Compound; Case; Method; Remark; Result
amorphous phase of InGaZnO4 (270 K/ps quench); "O atom (bonded to 1 In, 1 Ga and 1 Zn; 3.95 Å from the defect) at an O vacancy (charge +2; the missing O was bonded to 2 In and 2 Zn; nearest metals In at 2.2 Å, In at 2.4 Å, Zn at 2.7 Å, Zn at 2.9 Å and Zn at 3.1 Å)"; r2SCAN; "not checked against measurements; a learned potential made the glass; without the cell's charged background, about 0.2 eV higher per unit of positive charge; with the core hole its sign may differ"; "ΔE_B(O 1s, initial state) with respect to the pristine-film O average 0.15 eV; O 1s BE shift (initial state only, same atom, defective minus pristine) 0.04 eV"
SiOCH, modeled as methylated amorphous SiO2 with 2.8 Si-CH3 and 1.4 OH per nm²; "reaction O-[C3H9Si]* + Ta(NMe2)5 → O-Ta(NMe2)4* + [C3H9Si]NMe2 (Ta(NMe2)5 = pentakis(dimethylamido)tantalum) at a full inhibitor layer of (dimethylamino)trimethylsilane (bound by SiMe3(NMe2) + H* → SiC3H9* + C2H7N; 0.7 per nm²), surface cell area 1.45 nm², p = 10 Pa"; transition-state theory on r2SCAN+rVV10; "not checked against measurements; a higher saddle may lie on the way; from a constrained structure, not a true saddle; one patch of a glass that a learned potential made; the separated products may be too high; the slab may have a lower form; with estimated vibrations"; "log10(net TOF / s⁻¹) at 150 °C, without competing reactions -24.8; log10(net TOF / s⁻¹) at 250 °C, without competing reactions -20.5; log10(net TOF / s⁻¹) at 350 °C, without competing reactions -17.5"
dissociation of H from adsorbed BH2OC(CF3)(CHC(CF3)(O)), leaving BHOC(CF3)(CHC(CF3)(O))* with H* also adsorbed, at Ru(0001); -; optB88-vdW//rev-vdW-DF2; not checked against measurements; energy change of the surface reaction, each species adsorbed on its own -0.23 eV